## (101) surface of α-cristobalite SiO₂ with 4.9 Q³ silanols/nm², band of the Si-O stretch of OH bonded to Si (mixed with the rock of CH3 bonded to C; motion of the slab's own bonds; the higher in wavenumber of 2 such; 2 modes per cell) at the reacting site after the step O-SiMe3* + ZnEt2 → O-ZnEt* + SiMe3Et (earlier: SiMe3(NMe2) binds at O-H and loses NMe2 as HNMe2), 1.6 nm² cell
rev-vdW-DF2 results
remark: not checked against measurements; the product may have lower forms
IIR per cell (E ⊥ surface): 29 km/mol

## fully passivated Si(100)-2×1 with one NH₂ on each dimer atom along one side of the row and one H on each along the other, band of the antisymmetric Hf-N stretch of N bonded to two C and Hf (mixed with the rock of CH3 bonded to C; rock of CH3 bonded to N; one mode per cell) at the reacting site after the step N-H* + Hf(NEtMe)4 → N-Hf(NEtMe)3* + HNEtMe, 1.2 nm² cell
r2SCAN+rVV10 results
remark: not checked against measurements; the product may have lower forms
IIR per cell (E ⊥ surface): 2.6 km/mol